DFT results

When Ir8Ni2V (C2/m) is calculated with r2SCAN, the volume-normalised absorption cross-section of a small spherical particle in water over 400–700 nm is 7.5 μm²/μm³ and the volume-normalised absorption cross-section of a small spherical particle in water over 700–1350 nm is 1.9 μm²/μm³.
We ran r2SCAN on La3Mg2SbO9 (P21/c) and found that its energy above the convex hull is 0.0 meV atom⁻¹, its cohesive energy (E_coh) is 6.00 eV atom⁻¹, its ρ is 6.38 g/cm³ and its DFT+SOC formation energy is -3.108 eV atom⁻¹.
We ran r2SCAN on Al4Rh5Zn (P4/mmm) and found that its mean atoms-in-molecules (AIM) charge on Rh is -1.77 e, its mean atoms-in-molecules (AIM) charge on Zn is 0.45 e and its mean atoms-in-molecules (AIM) charge on Al is 2.10 e.
We ran r2SCAN+rVV10 shifted to the HSE06 gap on AsKNaRb (P-3m1) and found that its ordinary refractive index at 589 nm is 3.30 and its index of refraction for c-polarized light (589 nm) is 3.13.
When WPt2Ge3 (Pmc21) is calculated with r2SCAN, the germanium 4p occupation number per atom is 2.7 and the germanium 4p band centre (filled states only, Fermi level at zero) is -4.54 eV.
We ran r2SCAN on NbO6TiY (P-31c) and found that its electric field gradient V_zz at Nb is 4.03 ×10²¹ V/m², its quadrupole asymmetry parameter for niobium is 0.00, its abs(C_Q) for Nb is 31.2 MHz, its highest zero-field quadrupole resonance frequency of the Nb nuclei is 5.20 MHz, its electric field gradient V_zz at O is 1.39 ×10²¹ V/m² and its quadrupole asymmetry parameter for oxygen is 0.65.
When TiV2Ru (Immm) is calculated with r2SCAN (remark: metallic, and in good metals electrons carry most of the heat), the κ_e (Wiedemann–Franz, 300 K) is 75 W/m-K, the ratio of bulk modulus to shear modulus is 2.07, the longitudinal elastic wave velocity (v_l) is 6.79 km s⁻¹, the v_t is 3.68 km s⁻¹, the Debye-averaged speed of sound is 4.11 km s⁻¹, the θ_D is 508 K and the amorphous limit of the lattice thermal conductivity is 1.4 W/m-K.
We ran r2SCAN on Ba3Au2Ga4 (C2/m) and found that its ε_2 at 0.5 eV excluding the intraband (Drude) term is 49, its ε_2 at 0.75 eV excluding the intraband (Drude) term is 35, its ε_2 at 1 eV excluding the intraband (Drude) term is 25, its ε_2 at 1.25 eV excluding the intraband (Drude) term is 24, its ε_2 at 1.5 eV excluding the intraband (Drude) term is 20 and its ε_2 at 2 eV excluding the intraband (Drude) term is 11.
We ran r2SCAN on Sc4GeTe2S (P2/m) and found that its scandium 3d occupation number per atom is 1.9, its scandium 3d band centre (filled states only, Fermi level at zero) is -2.78 eV, its germanium 4s occupation number per atom is 1.4, its germanium 4s band centre (filled states only, Fermi level at zero) is -8.84 eV, its germanium 4p occupation number per atom is 3.4 and its germanium 4p band centre (filled states only, Fermi level at zero) is -2.30 eV.
When Ba4Ag3Zn (Pmm2) is calculated with r2SCAN, the cell volume per atom is 36.3 A^3/atom.
When O4VW (Pna21) is calculated with r2SCAN+U, the ratio of bulk modulus to shear modulus is 2.05, the longitudinal elastic wave velocity (v_l) is 7.04 km s⁻¹, the v_t is 3.83 km s⁻¹, the Debye-averaged speed of sound is 4.27 km s⁻¹, the θ_D is 578 K and the amorphous limit of the lattice thermal conductivity is 1.7 W/m-K.
When AlC2Hf4N (P63/mmc) is calculated with r2SCAN, the ε_2 at 3 eV excluding the intraband (Drude) term is 13 and the ε_2 at 5 eV excluding the intraband (Drude) term is 8.2.